Ba3Ge2 (P43212) was studied in PBE+D3(BJ), where its bulk modulus equals 30 GPa.
low cristobalite (SiO$_{2}$) was studied in MACE-MPA-0 (machine-learned potential), where its E − E(Cmcm) equals -9.98 meV per atom.
Within PET-OMAD-S (machine-learned potential), Sn$_{8}$AuPd (C222) (-1% isotropic strain within the (001) plane) is found to have an atomic volume of 24 A^3/atom.
A sheet of In6Se5S was studied in GGA-PBE (remark: doubtful), where its electron affinity (EA) equals 4.3 eV.